Computed values

## tetragonal PtHgPb4 in I422, tetragonal
r2SCAN results
near-Fermi-level density of states (DOS, window half-width ≈ 0.2 eV): 0.396 states/eV per atom

## W2Ga5, (100) thin film, around 14 angstroms thick, outermost gallium swapped out for aluminum
r2SCAN+rVV10 results
near-Fermi-level density of states (DOS, window half-width ≈ 0.2 eV): 0.504 states/eV per atom